DFT results

crystal  symmetry  system  method  remark  defect formation energy [eV]
Ti3Pt5  P4/mmm  neutral Pt vacancy (next to 2 Pt and 8 Ti), 32-atom cell, Pt-rich  r2SCAN meta-GGA  -  2.50
LuYGe$_2$O$_7$  C2  $\mathrm{V_{O}}^{×}$ (site 2 of 4), 33-atom supercell, referenced to the pure elements  r2SCAN meta-GGA  doubtful: it includes the strain energy of another functional's geometry  4.20
Ge$_8$S$_3$Se$_4$Te  Cm  $\mathrm{V_{S}}^{×}$ (site 1 of 3), 48-atom supercell, referenced to the pure elements  DFT (PBEsol)  -  2.37
Al$_2$FeB$_2$  P4/mbm  $\mathrm{B_{i}}^{×}$, 40-atom supercell, referenced to the pure elements  PET-OMat-S (machine-learned potential)  -  1.69
TiCu3S4  P-43m  neutral Cu interstitial, 32-atom cell, from the pure elements  DFT (PBEsol)  -  -0.55
Pt$_5$ScP  P4/mmm  $\mathrm{Pt_{Sc}}^{×}$, 28-atom supercell, referenced to the pure elements  r2SCAN meta-GGA  -  5.45
CoCrFeO4  Imma  neutral Cr vacancy, 28-atom cell, from the pure elements  DFT (PBEsol)  not the ground state; doubtful  2.74
Zn$_2$Pt$_2$Ba  I4/mmm  $\mathrm{V_{Ba}}^{×}$, 25-atom supercell, referenced to the pure elements  PET-OMAD-S (machine-learned potential)  -  3.61